Calculated properties

Sr and Ti co-doped wurtzite GaN (25% and 25% of cation sites, respectively), zero pressure, one Ga$_{24}$Sr$_{12}$Ti$_{12}$N$_{48}$ SQS
functional: r2SCAN+rVV10
remark: this method missed its lab check
high-frequency relative permittivity ε$_{∞}$ perpendicular to c: 6.34
high-frequency dielectric constant parallel to the c axis: 6.30

tetragonal ordered AlSb$_{0.5}$As$_{0.5}$ in No. 115, manganese interstitial defect, ordered alloy, chemical potentials referenced to the elemental phases
functional: rev-vdW-DF2 with HSE06 band edges
remark: a lower state may be missing; not checked against measurements
formation energy with the Fermi level at midgap: 1.69 eV
ground-state defect charge for E$_{F}$ − E$_{V}$ = E$_{g}$/2: 1 e

P21/c HfO$_{2}$ with 6.25% of the cations replaced by Sc, charge-balanced by O vacancies at 1.56% site concentration, lattice-matched to the polar phase's (111) plane under +1% biaxial strain, own minimum-energy orientation, cation disorder from a single Hf$_{30}$Sc$_{2}$O$_{63}$ SQS
functional: DFT (PBEsol)
remark: not checked against measurements
ΔE relative to the polar Pca2_1 film: 20.4 meV per formula unit

adsorbate-free Mo (110) facet, W atom (bonded to 4 N, and to Mo of the surface) of intact adsorbed W(NtBu)2(NMe2)2, at a coverage of 0.65/nm²
functional: RPBE ΔSCF on r2SCAN+rVV10 geometries
remark: its lab check passed, but had no case like this; partly dissociated, with a bond stretched by over 18%; its calibration, in a metal, may not carry over; at best metastable, as a reacted form is lower; less sure for a transition metal in a compound
W 4f7/2 core-level binding energy relative to E$_{F}$ (calibrated against one experimental peak): 31.87 eV

O transfer from IrO(chd)* to the Ir(100) surface, forming Ir(chd)*, chd: 1,3-cyclohexadiene
functional: r2SCAN+rVV10//rev-vdW-DF2
remark: this method puts whole depositions too far uphill
Δ$_{r}$E for separately adsorbed species: -0.17 eV

orthorhombic silicon carbodiimide nitride in No. 41, lithium at the carbon position
functional: G0W0@r2SCAN + r2SCAN relaxation energies
remark: the host's gap may be too narrow; not converged with the cell's size; not checked against measurements
charge-state transition level (+2/+1) referenced to the VBM: 2.71 eV
charge-state transition level (+1/0) referenced to the VBM: 3.60 eV

hexagonal cobalt in No. 194, strained along the (10$\bar{1}$0) plane normal, no lateral cell relaxation
functional: DFT (PBEsol)
remark: past the first instability in PBEsol
elastic strain energy per atom under a tensile strain of 15%: 205.9 meV per atom
elastic strain energy per atom under a tensile strain of 18%: 274.4 meV per atom
elastic strain energy per atom under a tensile strain of 21%: 346.3 meV per atom
elastic strain energy per atom under a tensile strain of 24%: 420.2 meV per atom
elastic strain energy per atom under a tensile strain of 27%: 495.4 meV per atom
elastic strain energy per atom under a tensile strain of 30%: 570.7 meV per atom

germanium-doped 2H-WSe$_{2}$ (P63/mmc) at a doping level of 6.7×10²⁰ atoms/cm³ (2.08% Se-site substitution), layered bulk crystal, periodic neutral dopants, pristine r2SCAN+rVV10 cell, no SOC
functional: TASK on r2SCAN+rVV10 geometries
remark: not checked against measurements
CBM shift upon doping, with host-core alignment: 0.012 eV
conduction-band-edge spectral weight after doping: 96 %
Ge-projected weight of the conduction-band edge: 0.2 %

NbF$_{5}$* on Si-terminated NbSi$_{2}$(10$\bar{1}$2) precovered by N(CH$_{3}$)$_{2}$* at 3.3 nm⁻², slab area 1.53 × 10⁻¹⁴ cm² per cell
functional: rev-vdW-DF2
remark: this method missed its lab check on clean surfaces; the surface itself rearranges; an adsorbed state may be short-lived; the search may have missed a lower arrangement of the layer
adsorption energy (negative values indicate binding): -0.89 eV

amorphous Ga-Zn-O with Ga:Zn = 5:1, Ga atom (bonded to 4 O at 1.81 to 1.87 Å), quenched structure 4, no defects
functional: LAK on r2SCAN geometries
remark: such values missed their lab check; a learned potential made the glass
⁷¹Ga QCC (C_Q): 13.0 MHz

amorphous In-Zn-O with In:Zn = 2:1, O atom (neighbours Zn at 2.00 Å (which has 4 O), In at 2.19 Å (6 O), In at 2.27 Å (6 O), In at 2.28 Å (6 O)), quenched sample no. 6, free of defects, convolved with a 1 eV broadening function, energies calibrated on the observed peak of ZnO
functional: r2SCAN with half a core hole
remark: such values missed their lab check; a learned potential made the glass
O K-edge XANES onset energy at σ = 0.25 Mb: 531.40 eV
O K-edge absorption centroid position in the 528–548 eV window: 538.26 eV
location of the 1st of 3 maxima in the O K-edge absorption cross-section: 533.8 eV
E$_{peak}$ (O K-edge XAS, 2nd of 3 peaks): 537.1 eV
E$_{peak}$ (O K-edge absorption, peak 3 of 3): 546.9 eV

defect complex of an oxygen vacancy and an added hydrogen atom near the a-La$_{2}$O$_{3}$/a-SiO$_{2}$ heterointerface, 0.3 Å deep in a-SiO$_{2}$, measured from interface 1
functional: HSE06 hybrid DFT
remark: one site in one model; the passivant doesn't stay bonded at the defect; includes a wider rearrangement of the stack; an unsure charge correction; its depth differs with its charge; not checked against measurements
binding energy of H relative to a free H atom (positive if bound), Fermi level at the VBM of amorphous La$_{2}$O$_{3}$: 4.48 eV

Ge dangling bond (backed by three Si) with added Cl near the interface of SiO2 on relaxed Si0.75Ge0.25(001), distance from interface 2 into the Si$_{0.75}$Ge$_{0.25}$: 0.6 Å
functional: HSE06 hybrid DFT
remark: one site in one model; the site was built around H, so may be tight; a lower structure may be missing; not checked against measurements
E$_{b}$(Cl) at constant q = 0 (vs. free Cl atom, E$_{b}$ > 0 means bound): 3.08 eV
binding energy relative to an isolated Cl atom (positive if bound) with the Fermi level at the valence band maximum of Si$_{0.75}$Ge$_{0.25}$: 3.08 eV
Cl binding energy relative to the gas-phase atom (positive when bound, E$_{F}$ midway between the VBM and CBM of Si$_{0.75}$Ge$_{0.25}$): 2.89 eV
energy released on binding a free Cl atom with the Fermi level at the bottom of the Si$_{0.75}$Ge$_{0.25}$ conduction band: 2.39 eV

amorphous In-Zn oxide (In:Zn = 1:2), O atom (neighbours Zn at 1.94 Å (which has 4 O), Zn at 1.95 Å (4 O), Zn at 1.96 Å (4 O), In at 2.12 Å (6 O)), defect-free, quenched sample 1, 1 eV broadening, energy scale calibrated to ZnO's measured peak
functional: LAK with a full core hole on r2SCAN geometries
remark: not checked against measurements; a learned potential made the glass
O K-edge XANES peak height (absolute cross section, peak 1 of 3): 0.93 Mb
O K-edge XAS peak cross-section (peak 2 of 3): 0.85 Mb
absolute height of the 3rd of 3 oxygen K-edge absorption peaks: 0.48 Mb

reactant complex of the gas-phase oxidative addition Ir(hfac)(CO) + H2O → IrH(hfac)(OH)(CO), singlet; hfac: hexafluoroacetylacetonate
functional: ωB97X-D3(BJ)
d(O–H) for the bond broken by the reaction: 0.97 Å
Mayer bond order of the O–H bond broken in the reaction: 0.95
Ir–O distance (bond formed in the reaction): 2.12 Å
iridium-oxygen bond order from Mayer analysis for the bond that the reaction forms: 0.44
Ir–H distance (bond formed in the reaction): 2.54 Å
iridium-hydrogen bond order from Mayer analysis for the bond that the reaction forms: 0.00

SiHCl$_{3}$ on pristine TiN(111) with an outermost Ti layer, intact molecule, surface coverage 1.08 nm^-2
functional: r2SCAN+rVV10
remark: the slab's magnetism is unchecked; the slab's magnetism is probably much exaggerated; at best metastable, as a reacted form is lower in r2SCAN+rVV10
shortest bond from adsorbate Cl to surface Ti: 2.67 Å
largest change in Si-Cl bond length on adsorption: 0.027 Å
largest change in Si-H bond length on adsorption: 0.008 Å

Si_2Ge≡Ge• dangling bond with added O, near the SiO$_{2}$/relaxed Si$_{0.5}$Ge$_{0.5}$(001) interface, distance from interface 1 into the Si$_{0.5}$Ge$_{0.5}$: 0.9 Å
functional: HSE06 hybrid DFT
remark: one site in one model; the passivant also bonds to other atoms; its rebonding leaves an atom further out short of a bond
total spin magnetic moment (q = +1): 0.00 μ_B
shortest interatomic distance from the O atom to a bonded neighbour, Si, charge state +1: 1.623 Å
IAO partial charge on O (charge state +1): -0.84 e

single W adatom on the Al(111) surface alloy with 25 at.% Zr in the outermost layer
functional: RPBE
remark: the same calculation in r2SCAN+rVV10 missed its lab check on metal adatoms; a lower site may have been missed; the adatom is metastable, as it's lower once it enters or rearranges the surface; functionals disagree on its spin; the added element's arrangement is assumed
adsorption energy relative to the free atom (negative = bound): -3.268 eV

the aqueous cleavage of the Ti-O bond of Ti(OH)3-OTi(OH)3 (a cluster model of TiO2) by HF with H3O⁺, 3 further explicit waters, etchant at 1 mol/L, its parts already together, a path on which the metal first binds the new group
functional: ωB97M-V/SMD//B3LYP-D4
remark: this method missed its lab check; rough, as its top isn't a saddle; the metal has fewer neighbors than in many solids, so may react far more easily than its film; the metal may hold too few waters; ωB97M-V's barriers on metals are below measured ones; forms with a further bridge, which can be much lower, were left out
log10 of the pseudo-first-order Eyring rate constant per bond in s⁻¹ at 25 °C and 1 mol/L preassociated etchant: 3.1

interstitial C near the interface of nitrided SiO2 on the polar faces of 4H-SiC, 5.6 Å into the amorphous SiO2 from interface 2, the C face, (000-1), of 4H-SiC against nitrided SiO2, bonded to 2 O + 1 Si at charge +2, bonded to 1 O + 2 Si at charge -2
functional: TASK
remark: one site in one model; one charge is only metastable; includes a wider rearrangement of the stack; the same calculation in HSE06 missed its lab check
(+1/0) charge transition level above the VBM of 4H-SiC: -0.54 eV

reactant complex (RC) of the protolysis Ta(CH$_{3}$O)$_{5}$(g) + N$_{2}$H$_{4}$(g) → Ta(NH$_{2}$NH)(CH$_{3}$O)$_{4}$(g) + CH$_{3}$OH(g), spin multiplicity 1
functional: ωB97X-D3(BJ)
d(Ta–O) for the bond broken by the reaction: 1.99 Å
Mayer bond order of the Ta–O bond broken in the reaction: 0.88
d(H–N) for the bond broken by the reaction: 1.02 Å
Mayer bond order of the H–N bond broken in the reaction: 0.97
Ta–N distance (bond formed in the reaction): 2.38 Å
tantalum-nitrogen bond order from Mayer analysis for the bond that the reaction forms: 0.43

antiparallel bilayer of GaSe-type AlSe on HfSe2 sliding from AbC AccA to AbC BaaB stacking, registry given bottom first, anions in caps, strained to a shared lattice constant a
functional: HSE06-D3(BJ) on r2SCAN+rVV10 geometries
remark: not checked against measurements
shift in the vacuum electrostatic potential step, Δ(V$_{above}$ − V$_{below}$): -55.3 mV
switchable 2D sheet polarization (half the size of the change in dipole per area normal to the plane): 0.245 pC/m

monolayer MoS2, after adsorbing 5.7 H per nm², reaction H(g) → H(surface), 1.40 nm² cell
functional: rev-vdW-DF2//r2SCAN+rVV10
remark: not checked against measurements; a rebuilt layer, which a real surface needn't reach; its electronic state is in doubt
cumulative average reaction energy up to this coverage, starting from zero: -1.37 eV

a-InGaZnO (In:Ga:Zn = 5:1:6), O atom (bonded to 1 Ga and 2 Zn at 1.79 to 1.97 Å), quenched structure 6, no defects
functional: LAK on r2SCAN geometries
remark: such values missed their lab check; a learned potential made the glass
C_Q (e²qQ/h) of ¹⁷O: 4.05 MHz

α-cristobalite SiO$_{2}$(101) slab bearing 4.9 single silanols (≡Si-OH) per square nanometer of surface, band of the antisymmetric N-C stretch of CH3 bonded to N (mixed with the rock of CH3 bonded to N; one mode per cell) at the reacting site after the step O-H* + SiMe2(NMe2)2 → O-SiMe2(NMe2)* + HNMe2, computational cell 1.6 nm² in area
functional: DFT (PBEsol)
remark: the product may have lower forms
average bond length for the stretching mode: 1.468 Å

amorphous GeS2, one triplet O2 molecule, at one cell's lowest site, centred 3.28 Å from the nearest atom of the undisturbed glass, closest contact O to Ge 3.02 Å
functional: r2SCAN on r2SCAN+rVV10 geometries
remark: not checked against measurements; a learned potential made the glass; the search can miss sites where the gas takes an electron or reacts
solution energy (relative to the free gas, negative if bound): -0.05 eV

10-cation-layer free-standing (0001) slab of hexagonal wurtzite ZnO (P63mc), 2×2 supercell, 2 OH⁻ adsorbed on the positive surface and as many H⁺ on the negative surface per 36 Å² cell
functional: r2SCAN+rVV10
remark: not checked against measurements
interlayer spacing between cation layers 7 and 8 (numbered from the positively polarized surface): 2.606 Å
interlayer spacing between cation layers 8 and 9 (numbered from the positively polarized surface): 2.605 Å
interlayer spacing between cation layers 9 and 10 (numbered from the positively polarized surface): 2.613 Å

diamond cubic Si in Fd-3m, interstitial Rh, charge +1, spin 1, about Td symmetry, nucleus: Si with 4 Si at 2.36 Å, 6.08 Å from the atom with the most spin, mean of 24 alike
functional: HSE06 hybrid DFT
remark: the isotropic part lacks core polarization
²⁹Si principal hyperfine coupling constant (smallest in magnitude): -0.08 MHz
²⁹Si principal hyperfine coupling constant (intermediate in magnitude): -0.14 MHz
largest-magnitude principal component of A(²⁹Si): -1.40 MHz

amorphous In-Ga-Zn oxide (In:Ga:Zn = 1:4:1), O atom (bonded to 3 Ga; 2.87 Å from the defect) at an O vacancy (charge 0; the missing O was bonded to 3 Ga; nearest metals Ga at 1.4 Å, Ga at 1.7 Å, Ga at 2.0 Å, Ga at 3.3 Å and Ga at 3.7 Å)
functional: LAK on r2SCAN geometries
remark: such values missed their lab check; a learned potential made the glass; includes a lasting rearrangement of the glass
C_Q (e²qQ/h) of ¹⁷O: 5.22 MHz

gaseous MgCpCl, name: chloro(cyclopentadienyl)magnesium
functional: binary-encounter-Bethe (BEB) theory on G0W0 levels//ωB97X-D3(BJ)
remark: not checked against measurements
total ionisation cross section σ$_{ion}$ for 10 eV electrons: 0.208 Å²
total ionisation cross section σ$_{ion}$ for 12 eV electrons: 1.11 Å²
total ionisation cross section σ$_{ion}$ for 15 eV electrons: 3.35 Å²
total ionisation cross section σ$_{ion}$ for 20 eV electrons: 7.34 Å²
total ionisation cross section σ$_{ion}$ for 30 eV electrons: 12.9 Å²
total ionisation cross section σ$_{ion}$ for 50 eV electrons: 17.0 Å²

pseudomorphic Al0.25Ga0.75N on GaN(0001), N atom (bonded to 1 H at 1.00 Å and 3 Ga at 1.96 Å; bonded to the added H; 3.9 Å into the GaN from the interface at the Ga face (0001) of GaN) at interstitial H (charge +1; 5.0 Å into the GaN from the interface at the Ga face (0001) of GaN) in a stack
functional: PBEsol ΔSCF on HSE06 geometries
remark: atoms' shifts narrowly missed their lab check; one small model of the interface; the alloy is an ordered stand-in
N 1s binding energy shift with respect to the same atom without the defect: 1.09 eV
N 1s core-level shift in the initial-state approximation, with respect to the same atom in the absence of the defect: 0.70 eV
N 1s chemical shift due to final-state effects, relative to the same atom in the defect-free system: 0.39 eV

rutile germanium dioxide in No. 136, carbon at the oxygen position, charge state -1, 1 unpaired electron, free-carrier scattering neglected, defect concentration 1 × 10²⁰ cm⁻³
functional: r2SCAN + T-matrix and Boltzmann transport
remark: this method missed its lab check on dopants that give free carriers; the defect's scattering is probably a little low; leaves out scattering by the defect's spin or reorientation
mean phonon scattering rate at 1.5 THz due solely to defect-induced IFC changes: 0.092 ns⁻¹
mean phonon scattering rate at 2 THz due solely to defect-induced IFC changes: 0.27 ns⁻¹
mean phonon scattering rate at 3 THz due solely to defect-induced IFC changes: 1.5 ns⁻¹
mean phonon scattering rate at 4 THz due solely to defect-induced IFC changes: 10 ns⁻¹
mean phonon scattering rate at 6 THz due solely to defect-induced IFC changes: 50 ns⁻¹
mean phonon scattering rate at 8 THz due solely to defect-induced IFC changes: 33 ns⁻¹